First-principles data

According to TASK on r2SCAN geometries, Ga-site-doped GaP (F-43m) with 7.7×10²⁰ Mg atoms per cm³ (3.12% of that sublattice) (periodic neutral impurities, r2SCAN lattice of the undoped host, spin-orbit coupling neglected) (remark: not checked against measurements) has a VBM energy of the doped crystal relative to the pristine VBM, after alignment at the host cores of 0.069 eV, an unfolded spectral weight of the valence band maximum of 97 %, a fraction of the valence band edge state on magnesium of 0.4 %, a change in CBM energy due to doping, with the host atom cores as reference of 0.058 eV, a spectral weight retained by the conduction band edge of 97 % and a Mg contribution to the conduction band minimum of 0.2 %.
At the r2SCAN on HSE06 geometries level, a carbon substitutional on silicon next to a sulfur substitutional on oxygen (CSi–SO) in quartz (SiO<sub>2</sub>) (space group P3<sub>2</sub>21, #154) (charge +1, spin 1/2, about C1 symmetry, nucleus: O with 2 Si at 1.61 Å, 3.29 Å from the atom with the most spin) (remark: in a test radical the isotropic part was over 25% off the all-electron value) shows a ¹⁷O isotropic hyperfine coupling constant of -8.57 MHz and an electron–nuclear dipolar coupling constant T for ¹⁷O (A∥ = A<sub>iso</sub> + 2T) of -2.23 MHz.
According to ωB97M-V//r2SCAN+rVV10, the ligand transfer F* + AlCl2(CH3) → Cl* + AlFCl(CH3), which hands Cl to a top Hf atom (originally bonded to 5 F and 3 O) on surface-fluorinated monoclinic HfO<sub>2</sub>(-111) (F coverage: 18.3 atoms/nm²) (surface unit cell of 1.31 nm²) (remark: not checked against measurements; other bonds change too; the starting site has a lower form; the surface is metastable, as it has a lower form) has a reaction energy from the deepest bound state found to the separated products of 2.16 eV.
According to r2SCAN+rVV10 on rescaled rev-vdW-DF2 geometries, outward diffusion of F at the Al-terminated NiAl(100) surface (the most weakly bound atom of an adsorbed layer of 4.5 F atoms/nm² (3 per cell), with the others left on the surface, from its most stable site up to 2.15 Å deep to that on the surface) (remark: not checked against measurements; metastable, as a structure with another adatom moved lies lower; a lower minimum on the inner side makes the barrier from there higher; the saddle leads to a state with another adatom moved) has an overall activation energy (no ZPE) of 0.77 eV.
According to PBEsol on HSE06 geometries, an O vacancy (charge +2; 0.6 Å into the amorphous In3GaZn2O8 from the interface; nearest its centre are O at 2.0 Å, Al at 2.0 Å and In at 2.3 Å) in a stack of amorphous Al<sub>2</sub>O<sub>3</sub> film on amorphous In<sub>3</sub>GaZn<sub>2</sub>O<sub>8</sub> (remark: atoms' shifts narrowly missed their lab check; one small model of the interface; includes a wider rearrangement of the stack; atoms move off their sites) has a defect-induced initial-state O 1s core-level shift for one atom 2.0 Å from the defect center of 2.28 eV, a defect-induced initial-state Al 2p core-level shift for one atom 2.0 Å from the defect center of 1.23 eV, a defect-induced initial-state In 3d core-level shift for one atom 2.3 Å from the defect center of 0.80 eV, a defect-induced initial-state O 1s binding-energy shift averaged over 2 atoms 2.7 Å from the defect center of 0.54 eV, a defect-induced initial-state O 1s core-level shift for one atom 2.8 Å from the defect center of 0.23 eV and a defect-induced initial-state O 1s core-level shift for one atom 2.9 Å from the defect center of 0.42 eV.
According to r2SCAN+rVV10, the etch step *Ga + *NH2 + HF(g) + HF(g) → *Ga-F + HF(g) + NH3(g) (HF turning NH2 into NH3, with a second HF as the proton's relay) on (NH<sub>2</sub> + H)/GaN(10-10) (1 NH<sub>2</sub> per top Ga site, 1 H per top N site) (0.99 nm² supercell) has an outward dipole difference per cell, μ<sub>final</sub> − μ<sub>initial</sub>, between the surfaces after and before the step, with any gaseous product desorbed of -0.16 e Å.
At the r2SCAN+rVV10 level, one strontium atom on an unsupported 1H-MoSe<sub>2</sub> monolayer with two neighbouring columns of selenium removed (relaxed adsorption geometry) (remark: this method missed its lab check) shows a distance of the atom from the monolayer mid-plane of 2.63 Å.
At the r2SCAN+rVV10 level, a surface Si atom (bonded to 3 Ge, and to Cl of the adsorbate; 0.5 Å below the adsorbate-free surface's top heavy atom) beside reacted BCl3 (split into BCl2 (on Ge) and Cl (on Si)) on (100)-oriented Si<sub>0.5</sub>Ge<sub>0.5</sub> with a bare surface (tilted dimers, p(2×2) superstructure) (at a coverage of 0.82/nm²) (remark: one random arrangement of the alloy; other products may be lower) shows a minimum Si–Ge bond length of 2.39 Å, a length of the longest silicon–germanium bond of 2.46 Å and a distance from surface Si to the bonded Cl atom of the adsorbate of 2.08 Å.
According to r2SCAN meta-GGA, a magnesium substitutional on zirconium next to a nitrogen substitutional on oxygen (MgZr–NO) in baddeleyite (ZrO<sub>2</sub>) (defect charge +3, O site with CN = 3, host d(O–Zr) = 2.05–2.16 Å) (remark: such values missed their lab check) has an O 1s initial-state CLS (binding-energy scale, perfect-crystal reference) of one atom at a distance of 3.0 Å from the defect centre of 0.75 eV, an O 1s initial-state CLS (binding-energy scale, perfect-crystal reference) of one atom at a distance of 3.2 Å from the defect centre of 0.84 eV, an initial-state O 1s BE shift vs. pristine bulk (one atom at 3.8 Å from the defect center, lower-valued of 2 distinct environments there) of 0.42 eV, an initial-state O 1s core-level binding energy shift relative to the pristine crystal for an atom 3.8 Å from the defect center (higher value of 2 inequivalent site types at that distance) of 0.95 eV, an O 1s initial-state CLS (binding-energy scale, perfect-crystal reference) of one atom at a distance of 3.9 Å from the defect centre of 0.51 eV and an O 1s initial-state CLS (binding-energy scale, perfect-crystal reference) of one atom at a distance of 4.0 Å from the defect centre of 0.63 eV.
According to LC-ωPBE-D3(BJ)/SMD//B3LYP-D4, Zr–O bond cleavage in Zr(OH)<sub>3</sub>-OZr(OH)<sub>3</sub> (a cluster model of ZrO<sub>2</sub>) by HF in aqueous solution (microsolvated by 6 extra waters, 1 mol/L etchant, metal binds the entering ligand first) (remark: this method missed its lab check; the change with temperature is unreliable; the vibrations don't confirm a saddle; the metal has fewer neighbors than in many solids, so may react far more easily than its film; the metal may hold too few waters; ωB97M-V's barriers on metals are below measured ones; forms with a further bridge, which can be much lower, were left out) has a log10 of the reaction rate per bond in 1/s from the Eyring equation at 80 °C with 1 M etchant of 6.0.
According to detailed balance with unit sticking on optB88-vdW//rev-vdW-DF2, Rh(acac)(cod) adsorbed on Rh(211) (acac: acetylacetonate, cod: 1,5-cyclooctadiene) (remark: the same calculation in rev-vdW-DF2 missed its lab check on binding energies) has a log10 k<sub>des</sub>(200 °C) in s⁻¹ of -18.3, a log10 k<sub>des</sub>(300 °C) in s⁻¹ of -11.8 and a log10 k<sub>des</sub>(400 °C) in s⁻¹ of -7.2.
At the HSE06 hybrid DFT level, an interstitial chromium atom (Cr<sub>i</sub>) in MgZnSe<sub>2</sub> (space group P-4m2, #115) (ordered alloy) (remark: a lower state may be missing; this method missed its lab check on levels) shows a no-phonon line energy for electron trapping by the defect in charge state +2 of 2.05 eV, a reorganization energy for electron capture by the q = +2 defect of 0.71 eV, a vertical emission energy for radiative electron capture by the +2 state of 1.34 eV and a FWHM at 300 K of the luminescence from electron capture by a centre of charge +2 of 0.46 eV.
According to HSE06 on r2SCAN geometries, an O atom (bonded to 1 In, 1 Ga and 2 Zn; 2.49 Å from the defect) at an O vacancy holding one H (charge -1; as H on metal; the missing O was bonded to 3 In; nearest metals In at 1.9 Å, In at 2.2 Å, In at 2.2 Å, Zn at 3.5 Å and Zn at 3.5 Å) in amorphous mixed oxide of indium, gallium and zinc in the atomic proportions 3:1:2 (remark: such values missed their lab check; a learned potential made the glass; it may ionize in a larger cell; metals trap two of the electrons, and in HSE06 such forms are almost never as stable as charge +1; includes a lasting rearrangement of the glass) has a ¹⁷O quadrupolar coupling constant C_Q of 4.48 MHz.
According to ωB97X-D3(BJ), HF oxidative addition to [Ru(dmbd)(CO)<sub>2</sub>] forming [RuH(dmbd)F(CO)<sub>2</sub>] in the gas phase (dmbd: 2,3-dimethylbutadiene) has a Hirshfeld partial charge on the Ru atom of the first reactant of 0.30 e, a length of the fluorine–hydrogen bond that reacts in the second reactant of 0.93 Å, a MBO(F–H) for the reacting bond in the second reactant of 0.97 and a charge on the fluorine centre in the second reactant by Hirshfeld partitioning of -0.22 e.
At the RPBE level, a Cr adatom on Fe(100) (remark: functionals disagree on its spin) shows a shortest interatomic distance to Fe at the equilibrium adsorption site (lowest in energy) of 2.52 Å, a vertical distance above the outermost atom of the clean surface, at the minimum-energy site of 1.56 Å, a Bader partial charge at the energetically preferred site of 0.22 e and an unsigned Hirshfeld spin moment of the adatom in its ground-state adsorption site of 3.85 μB.
According to HSE06 ΔSCF on r2SCAN+rVV10 geometries, a C atom (bonded to 3 H and Hf) of intact adsorbed Hf(MeCp)2Me(OMe) on amorphous Al2O3 with 7.2 OH per nm² (coverage 0.45 per nm²) (remark: not checked against measurements; one small patch, and a learned potential made the glass; the surface is metastable, as it has a lower form; a bond of the surface opens) has a core-level C 1s binding-energy shift (relative to C bonded to 3 H and Hf in gaseous Hf(MeCp)2Me(OMe)) of -0.46 eV.
At the r2SCAN meta-GGA level, an O atom (bonded to 3 Ga; to 2 Ga without the defect; 3.34 Å from the defect) at an O vacancy (charge +2; the missing O was bonded to 3 Ga; nearest metals Ga at 2.0 Å, Ga at 2.2 Å, Ga at 2.6 Å, Ga at 3.1 Å and Ga at 3.4 Å) in am-Ga<sub>2</sub>O<sub>3</sub> (remark: such values missed their lab check; a learned potential made the glass) shows a ¹⁷O quadrupolar coupling constant C_Q of 4.75 MHz and an electric-field-gradient (EFG) asymmetry η of 0.51.
At the r2SCAN molecular dynamics level, the recoil ejection of F from the surface of initially bare Ge(100), with buckled dimers (p(2×2)), then modified (added F: 3.1 per nm²) (kick along the outward normal to the F atom, which has 1 F-Ge bond to the surface and is outermost, 1.28 nm² cell at 0 K) (remark: this method missed its lab check on differences between elements' cohesive energies) shows a threshold recoil energy E<sub>th</sub> of 5.07 eV and a ratio of the threshold recoil energy T<sub>th</sub> to the fixed-atom removal energy E<sub>rem</sub> of 1.07.
At the HSE06 hybrid DFT level, a V_O–NH complex near the m-HfO<sub>2</sub>(001)/a-SiO<sub>2</sub> interface (0.7 Å from interface 1, on the monoclinic HfO<sub>2</sub> side) (remark: one site in one model; this method missed its lab check) shows an isotropic part of the 14N hyperfine tensor at the atom with the largest spin, charge state +1 of 26.1 MHz.
At the r2SCAN meta-GGA level, C11b MoSi<sub>2</sub> with W substituted on Mo sites at the (114)[1-10] symmetric tilt grain boundary (replacing the least crowded molybdenum atom, one solute atom for every 0.81 nm²) (remark: not checked against measurements) shows an impurity segregation energy with respect to a substitutional lattice site in bulk MoSi<sub>2</sub> (negative if bound) of 0.08 eV.
According to DD-PBE0 on HSE06 geometries, Si on B's site next to a vacancy of B in BN (space group F-43m) (charge -1, spin 1/2, about Cs symmetry, nucleus: N with 3 B at 1.52 Å, with the most spin) has a ¹⁴N isotropic hyperfine coupling constant of 54.0 MHz, a nitrogen-14 anisotropic hyperfine parameter (A∥ − a)/2 of 37.5 MHz, an e²Qq/h (¹⁴N) of 2.84 MHz and a local spin population from Voronoi analysis of 0.703 electrons.
According to transition-state theory on r2SCAN+rVV10, the reaction B-N + CH3OH → B-OCH3 + H-N of one molecule with one B-N bond in amorphous SiBCN with 8 at.% H (Si<sub>28</sub>B<sub>24</sub>N<sub>54</sub>C<sub>8</sub>H<sub>10</sub> model) (representative site, bond length 1.51 Å, first shell of attacked B: 2 N + 1 C, first shell of leaving N: 1 B + 2 Si at 124° and 140° to the bond) (remark: not checked against measurements; the glass is a bond-switching model; the attacked bond doesn't fully break; no tunnelling or back reaction) has a log10 prefactor (s⁻¹, incl. ZPE term, 25 °C) of 13.0, a log10 prefactor (s⁻¹, incl. ZPE term, 400 °C) of 11.7 and a log10 prefactor (s⁻¹, incl. ZPE term, 900 °C) of 11.3.
At the ωB97M-V/SMD//B3LYP-D4 level, the aqueous cleavage of the Si-O bond of Si(CF3)(OH)2-OSiH3 (a cluster model of a low-k film or a silane's monolayer) by HF (3 further explicit waters, etchant at 1 mol/L, associative path) (remark: this method missed its lab check) shows a gas-phase electronic contribution to ΔG‡ at 25 °C of -10.0 kJ/mol, a continuum solvation contribution to ΔG‡ at 25 °C of -20.1 kJ/mol, a contribution of the zero-point energy change to the free energy of activation at 25 °C of 4.4 kJ/mol, a thermal enthalpy correction to ΔG‡ (excluding ZPE) at 25 °C of -1.7 kJ/mol and an entropic contribution (−TΔS‡) to the Gibbs free energy of activation at 25 °C of 56.5 kJ/mol.
At the rev-vdW-DF2 level, solid Mo(C<sub>5</sub>H4tBu)2H<sub>2</sub> (crystalline molecular solid, P-1 symmetry, primitive-cell Z = 2) (remark: this method missed its lab check on differences between like compounds) shows a zero-point energy change on sublimation of -3.7 kJ/mol.